[HSE06 hybrid DFT] InGa3P2As2 in Cm: computed band gap = 1.51 eV
[SevenNet-l3i5 (machine-learned potential)] Ti5WC4Si2 in P3m1: shear modulus (Hill average) = 97.29 GPa, Young's modulus (Hill average) = 252.2 GPa, elastic constant C11 = 322.7 GPa, elastic constant C12 = 131.2 GPa, elastic constant C13 = 154.9 GPa, elastic constant C33 = 329.4 GPa